Simulation summary

monoclinic NbHf$_2$TiC$_4$ in C2/m, (010) facet, 4.8 Å film
functional: PET-MAD-S 1.6 (machine-learned potential)
surface energy: 3.9 J/m²

ScZnAlO4 in R3m, (11-20) surface, 6.4 Å film
functional: r2SCAN
electron affinity: 2.6 eV

rhombohedral Ga$_4$P$_2$AsSb in R3m, Te$_{As}$ center, 1 in 4
functional: PBE
calculated gap between filled and empty levels: 0.000 eV

rock-salt lanthanum antimonide in Fm-3m, V$_{La}^{0}$ center, 32-atom cell
functional: r2SCAN
mean outward shift of the defect site's first shell of neighbours: 0.046 Å
largest shift of a host atom: 0.046 Å